{"compound": "Ga2B3P5O20", "space_group": "C2", "method": "r2SCAN meta-GGA", "volume [A^3/atom]": 12.0}
{"compound": "Rb2Na9LiO6", "space_group": "P-4m2, #115", "method": "r2SCAN meta-GGA", "volume [A^3/atom]": 14.7}
{"compound": "LiSiB3", "space_group": "R-3m", "method": "DFT (PBE)", "volume [A^3/atom]": 11.7}
{"compound": "Cs2RbCeCl6", "space_group": "Fm-3m, #225", "method": "r2SCAN meta-GGA", "volume [A^3/atom]": 39.7}